Computed values

Q: What does r²SCAN+U give for orthorhombic SrYMn2O6 (Pmn21, orthorhombic)?
A: The magnetization is 0.73 T and the spin polarization P at the Fermi energy is 100 %.

Task: estimate the r²SCAN+rVV10 result for cubic Cs4KPu3Cl12 (Im-3m, cubic).
Answer: magnetization 0.28 T and spin polarization P at the Fermi energy 100 %

Q: What does r²SCAN+rVV10 give for Cs2AmCl4 (I4/mmm)?
A: The magnetization is 0.31 T.

Task: estimate the DFT (r2SCAN) result for Eu3Au2 (R-3).
Answer: magnetization 1.75 T and spin polarization P at the Fermi energy 63 %

Q: What does DFT (r2SCAN) give for rhombohedral Zr3MoCo8 (R3m, rhombohedral)?
A: The magnetization is 0.82 T and the spin polarization P at the Fermi energy is -7 %.

Task: estimate the DFT (r2SCAN) result for MnIr3Al4 (Pmmm).
Answer: magnetization 0.31 T and spin polarization P at the Fermi energy -10 %

Q: What does DFT (r2SCAN) give for orthorhombic Fe2Ni (Immm, orthorhombic)?
A: The magnetization is 2.19 T and the spin polarization P at the Fermi energy is -52 %.

Q: What does r²SCAN+rVV10 give for monoclinic C16H12I2MnN8 (C2/c, monoclinic)?
A: The magnetization is 0.12 T.

Task: estimate the DFT (r2SCAN) result for orthorhombic Ba2Sr5Zn (Pbam, orthorhombic).
Answer: magnetization 0.022 T and spin polarization P at the Fermi energy -35 %

Task: estimate the r²SCAN+U result for monoclinic Mg2V4O9 (C2/c, monoclinic).
Answer: magnetization 0.47 T and spin polarization P at the Fermi energy 100 %

Q: What does DFT (r2SCAN) give for orthorhombic Ba6AgSi2 (Immm, orthorhombic)?
A: The magnetization is 0.006 T and the spin polarization P at the Fermi energy is -24 %.

Q: What does r²SCAN+U give for CuTi3Sn2(PO4)6 (P1)?
A: The magnetization is 0.025 T.

Q: What does r²SCAN+U give for tetragonal Sr3FeTiO7 (I4mm, tetragonal)?
A: The magnetization is 0.31 T and the spin polarization P at the Fermi energy is 100 %.

Q: What does DFT (r2SCAN) give for monoclinic Cs2PuB2O7 (C2/c, monoclinic)?
A: The magnetization is 0.11 T.

Q: What does r²SCAN+U give for monoclinic InAlCrF6 (C2, monoclinic)?
A: The magnetization is 0.32 T.

Q: What does r²SCAN+rVV10 give for trigonal Rb3NaSc2Cl9 (P-3m1, trigonal)?
A: The magnetization is 0.029 T and the spin polarization P at the Fermi energy is 100 %.

Q: What does DFT (r2SCAN) give for Y6Sc2Mg (P42/mnm)?
A: The magnetization is 0.044 T and the spin polarization P at the Fermi energy is 3 %.

Q: What does r²SCAN+rVV10 give for C9H10EuNO12 (P-1)?
A: The magnetization is 0.21 T.

Task: estimate the DFT (r2SCAN) result for NpPS (Cm).
Answer: magnetization 0.003 T and spin polarization P at the Fermi energy -9 %

Q: What does DFT (r2SCAN) give for orthorhombic ZrNiRhPd (Pmmm, orthorhombic)?
A: The magnetization is 0.11 T and the spin polarization P at the Fermi energy is -69 %.

Task: estimate the r²SCAN+rVV10 result for orthorhombic K2LiVAs2 (Ibam, orthorhombic).
Answer: magnetization 0.16 T and spin polarization P at the Fermi energy 100 %

Task: estimate the DFT (r2SCAN) result for tetragonal Y2HfGe2 (P4/mbm, tetragonal).
Answer: magnetization 0.025 T and spin polarization P at the Fermi energy 16 %

Q: What does r²SCAN+rVV10 give for monoclinic K2TlCeS4 (P2/m, monoclinic)?
A: The magnetization is 0.039 T and the spin polarization P at the Fermi energy is 77 %.

Task: estimate the DFT (r2SCAN) result for KEuPd4 (F-43m).
Answer: magnetization 0.67 T and spin polarization P at the Fermi energy 67 %